{"compound": "HfZnN2", "space_group": "No. 156", "system": "+1.5% uniaxial strain along [0001]", "method": "GLLB-SC", "calculated E_gap [eV]": 3.82}